Ir_{C} in Ti2AlC [P6_3/mmc, No. 194] was studied in DFT (r2SCAN), where its Bader charge of Ir equals -2.82 e, its magnetic moment of Ir equals 0 μB, its relaxation volume equals 20.5 Å³, its shortest Ir-Ti distance equals 2.26 Å and its shortest Ir-Al distance equals 2.74 Å.
A surface Ir atom (bonded to 9 Ir, and to N of the adsorbate; 0.1 Å above the adsorbate-free surface's top heavy atom; one of 3 alike) beside the adsorbed product of the step Ta(NMe2)5 → Ta(NMe2)4* + NMe2* on bare Ir(111) (coverage 0.98 per nm²) was studied in r2SCAN on r2SCAN+rVV10 geometries (remark: the product may have lower forms), where its Bader charge of Ir (ground state) equals 0.14 e, its Bader charge of Ir (with the core hole, counting its charge) equals -0.02 e and its range of the initial-state Ir 4f7/2 shifts over the like atoms (highest less lowest) equals 0.24 eV.